DFT results

| compound | symmetry | functional | result |
|---|---|---|---|
| Y6Ga2S3 | C2/m | r²SCAN | electronic density of states at the Fermi level N(EF) 0.54 per eV per atom |
| Fe2RhAu | P4/mmm | r²SCAN | L* value 83; CIE a* 3; yellowness (b*) 5; chroma C* 6 |
| ScHfGa3 | Cmcm | r²SCAN | imaginary part of the interband dielectric function at 3 eV 16; imaginary part of the interband dielectric function at 5 eV 13 |
| Mn2SnTe4 | Pnma | r2SCAN+rVV10 | electronic density of states at the Fermi level N(EF) 0.060 per eV per atom |